Simulation summary

crystal; space group; theory; remark; result
NaIn2PaBr8; P2/m; r2SCAN+rVV10; -; "hole mass (at 5° from the normal to the ab plane) 0.99 m_e; hole mass (at 5° from a) 1.5 m_e; hole mass (along b) 2.1 m_e"
U2Y4O11; C2; r2SCAN+U; -; magnetisation 0.10 T
GeH2At2; C2/m; r2SCAN+rVV10; -; "field gradient Vzz (Ge) 0.124 ×10²¹ V/m²; field gradient's asymmetry (Ge) 0.02; quadrupole coupling size (Ge) 0.586 MHz; highest NQR line (Ge) 0.098 MHz; field gradient Vzz (H) 3.23 ×10²¹ V/m²; field gradient's asymmetry (H) 0.00"
Pt2Zr3; P4/mbm; r2SCAN; -; "absorption of a small sphere in water (400 to 700 nm) 17 μm²/μm³; absorption of a small sphere in water (700 to 1350 nm) 3.9 μm²/μm³"
AuAgZrHf; P4mm; r2SCAN; -; "electrons per atom (filled shells, Au 5d) 9.5; band centre from the Fermi level (filled shells, Au 5d) -5.28 eV"
CdSr3Br6Cl2; C2/m; r2SCAN+rVV10; -; formation energy -2.13 eV per atom
Cu2Pd7Sr3; R-3m; r2SCAN; metallic, and in good metals electrons carry most of the heat; "bulk over shear modulus 2.64; longitudinal sound speed 4.25 km/s; transverse sound speed 2.13 km/s; mean sound speed 2.39 km/s; Debye temperature 267 K; minimum lattice thermal conductivity 0.67 W/(m K)"
Pt5Mn; Cmmm; r2SCAN; -; "log moment slope with log volume 0.55; hydrostatic bulk modulus 239 GPa"
IrSrSbO6; P-31c; r2SCAN; -; largest spin moment within a sphere 0.85 μB
CrCaF6; R-3; r2SCAN+U; -; "quadrupole coupling size (Cr) 38.8 MHz; highest NQR line (Cr) 19.4 MHz; field gradient Vzz (F) 10.2 ×10²¹ V/m²; field gradient's asymmetry (F) 0.28"
Cu2Ca6N; P21/c; r2SCAN; -; "states at the Fermi level per eV per atom of its element (Ca 3d) 0.38; states at the Fermi level per eV per atom of its element (Cu 3d) 0.030; states at the Fermi level per eV per atom of its element (N 2p) 0.095"
InAuSc4C2; P-6m2; r2SCAN; -; "magnetisation 0.052 T; spin polarisation at Fermi level 44 %"
CsCl-type OsHf; -; r2SCAN; -; "absorption of a small sphere in water (400 to 700 nm) 6.3 μm²/μm³; absorption of a small sphere in water (700 to 1350 nm) 3.1 μm²/μm³"
Tl2Ag2F7; Cmmm; r2SCAN; -; "wavelength (dip in reflectance) 420 nm; reflectance (dip in reflectance) 4 %"
Ca3ScAl8; R3m; r2SCAN; -; "permittivity at 633 nm (ε1) 1.1; permittivity at 633 nm (ε2) 21"
AlSCl7; Pc; r2SCAN+rVV10 shifted to the HSE06 gap; -; "refractive index at 589 nm (at 51° from a) 1.83; refractive index at 589 nm (at 38° from c) 1.93; refractive index at 589 nm (along b) 1.95"
AcBeAlO4; I-4; r2SCAN shifted to the HSE06 gap; -; "refractive index at long wavelengths 1.75; electronic permittivity 3.08; refractive index at 589 nm 1.77; birefringence at long wavelengths 0.007; birefringence at 589 nm 0.007; Abbe number 58"
La2Cu(SeO3)4; P21/c; r2SCAN shifted to the HSE06 gap; -; "refractive index at long wavelengths 1.80; electronic permittivity 3.25; refractive index at 589 nm 1.83; birefringence at long wavelengths 0.076; birefringence at 589 nm 0.082; Abbe number 45"
RhFeCr; I4mm; r2SCAN; -; "mean Bader charge (Cr) 0.70 e; mean Bader charge (Fe) 0.21 e; mean Bader charge (Rh) -0.91 e"
SnNaRbF6; Pbcn; r2SCAN; -; "nearest neighbours (Sn–F) 1.97 Å; nearest neighbours (Na–F) 2.19 Å; nearest neighbours (Rb–F) 2.84 Å"
AlCsAs2O7; P-1; r2SCAN shifted to the HSE06 gap; -; "refractive index at 589 nm (at 38° from b) 1.70; refractive index at 589 nm (at 3° from a) 1.70; refractive index at 589 nm (at 47° from c) 1.73"
InZn2ZrHf; Amm2; r2SCAN; -; "interband ε2 (3 eV) 14; interband ε2 (5 eV) 10"
Ga2Pd3Ca2; C2/m; r2SCAN; -; "nearest neighbours (Pd–Ga) 2.52 Å; nearest neighbours (Ca–Ga) 2.99 Å"
C12H8BrFO; Cc; r2SCAN+rVV10; -; "electron mass (at 12° from a) 2.2 m_e; electron mass (at 12° from the normal to the ab plane) 5.2 m_e; electron mass (along b) 23 m_e"